DFT results

With r²SCAN, we obtain for IrTeSe2 [P1, triclinic] a B_0 of 54 GPa.

Calculations on BiZnAu5 [P4/mmm, tetragonal] with r²SCAN yield an average Au Bader charge of -0.27 e, an average Zn Bader charge of 0.72 e and an average Bi Bader charge of 0.64 e.

Calculations on In2Y6C [Fm-3m, cubic] with r²SCAN yield a plasma frequency ω_p of 2.11 eV, a Fermi velocity v_F (rms) of 2.96 ×10⁵ m/s, a resistivity–mean free path product (ρλ) of 34.0 ×10⁻¹⁶ Ω m² and a spin polarization of the current of 12 %.

With r2SCAN+rVV10, we obtain for InZn2NaCl6 [C2/c, monoclinic] an energy above the ground-state hull of 41 meV/atom, an E_coh of 2.95 eV atom⁻¹ and a density ρ of 2.97 g cm⁻³.

Calculations on K2PbZr3O8 [R3m] with HSE06 yield a calculated bandgap energy of 4.8 eV.

With r²SCAN, we obtain for AlGaBi2O6 [P21/c, monoclinic] a main component V_zz of the EFG tensor at Bi of -13.4 ×10²¹ V/m², a (V_xx − V_yy)/V_zz at the Bi site of 0.16, a magnitude of e²qQ/h at the Bi site of 137 MHz, a highest-frequency Bi NQR line of 22.7 MHz, a main component V_zz of the EFG tensor at Ga of -0.20 ×10²¹ V/m² and a (V_xx − V_yy)/V_zz at the Ga site of 0.85.

Calculations on Tl3PaS4 [Cmmm] with r2SCAN+rVV10 shifted to the HSE06 gap yield a static index of refraction (electronic only) of 2.75, an ε_∞ of 7.57, a refractive index at a wavelength of 589 nm of 3.12, a long-wavelength Δn of 0.147, a Δn at 589 nm of 0.256 and a direct absorption onset at α = 1 μm⁻¹ of 2.03 eV.

Calculations on La2Y3Pt2 [C2/m] with r²SCAN yield a shear modulus of 23.9 GPa, a Young's modulus E of 61.7 GPa, a Poisson's coefficient ν of 0.29, a density ρ of 7.71 g cm⁻³, a bulk modulus of 48.9 GPa and a universal anisotropy factor A_U of 0.05.

Calculations on HgGa2O4 [Fd-3m] with r²SCAN yield an energy offset between the first and second valence bands of 0.00 eV.

Calculations on SnAlAg6 [P4/mmm, tetragonal] with r²SCAN yield a DOS at the Fermi level of 0.29 per eV per atom.

Calculations on Sr2AgIn8 [P4/mmm] with r²SCAN yield a width of the energy range where the principal components of Re ε differ in sign of 0.00 eV and an average interband ε₂ between 800 and 2500 nm of 59.

Calculations on PtNiMnNb [Pmmm, orthorhombic] with r²SCAN yield a ρλ product along the least favorable axis of 24.2 ×10⁻¹⁶ Ω m² and a spin polarization of the current of -56 %.

Calculations on PtMg2Ca [Cmcm, orthorhombic] with r²SCAN yield an imaginary part of the interband dielectric function at 3 eV of 5.7 and an imaginary part of the interband dielectric function at 5 eV of 3.0.

Calculations on AlAgZr2 [P4/mmm, tetragonal] with r²SCAN yield a B_0 of 109 GPa.

With r²SCAN, we obtain for InSbO3 [R3m, rhombohedral] an E_g (r2SCAN, no SOC) of 3.44 eV.

With r²SCAN, we obtain for AuNa6F12 [P-1, triclinic] a magnetization M of 0.1 μ_B/atom.

Calculations on SnInCa2 [P4/mmm, tetragonal] with r²SCAN yield a reflectivity at 450 nm of 45 %, a reflectivity at 550 nm of 64 %, a reflectivity at 633 nm of 71 % and a reflectivity at 650 nm of 72 %.

With r²SCAN, we obtain for FeB-type HfSi [Pnma, orthorhombic] an unscreened Drude plasma energy of 2.98 eV, a lowest plasmon frequency of 19.21 eV, a total solar absorptance of an opaque surface of 45 %, a visible light transmittance of a 10 nm film of 26 %, a width of the energy range where the principal components of Re ε differ in sign of 0.00 eV and an average interband ε₂ between 800 and 2500 nm of 41.

With r2SCAN+U, we obtain for MnAlSiO5 [Pnnm] a main component V_zz of the EFG tensor at Mn of 1.32 ×10²¹ V/m², a (V_xx − V_yy)/V_zz at the Mn site of 0.46, a magnitude of e²qQ/h at the Mn site of 10.5 MHz, a highest-frequency Mn NQR line of 3.03 MHz, a main component V_zz of the EFG tensor at Al of -0.27 ×10²¹ V/m² and a (V_xx − V_yy)/V_zz at the Al site of 0.98.

With r²SCAN, we obtain for RbCsAt2O6 [Pm, monoclinic] an O 2p electron count per atom (filled states) of 5.0 and a centre of gravity of the occupied O 2p states with respect to the top of the valence band of -2.09 eV.

With r²SCAN, we obtain for Al6Ni [Cmcm, orthorhombic] a main component V_zz of the EFG tensor at Ni of 1.13 ×10²¹ V/m², a (V_xx − V_yy)/V_zz at the Ni site of 0.58, a magnitude of e²qQ/h at the Ni site of 4.44 MHz and a highest-frequency Ni NQR line of 2.34 MHz.

With r²SCAN, we obtain for V4Pt5Au [P4/mmm] a magnetization M of 0.0 μ_B/atom.

With r2SCAN+rVV10, we obtain for ULi2Cs2S4 [C2/m, monoclinic] a main component V_zz of the EFG tensor at Cs of -7.88 ×10²¹ V/m², a (V_xx − V_yy)/V_zz at the Cs site of 0.03, a magnitude of e²qQ/h at the Cs site of 0.654 MHz, a highest-frequency Cs NQR line of 0.140 MHz, a main component V_zz of the EFG tensor at Li of 0.055 ×10²¹ V/m² and a (V_xx − V_yy)/V_zz at the Li site of 0.95.

With r2SCAN+U, we obtain for MnFe3Cr2P6O24 [P1, triclinic] a main component V_zz of the EFG tensor at Mn of -9.81 ×10²¹ V/m², a (V_xx − V_yy)/V_zz at the Mn site of 0.18, a magnitude of e²qQ/h at the Mn site of 78.3 MHz and a highest-frequency Mn NQR line of 23.3 MHz.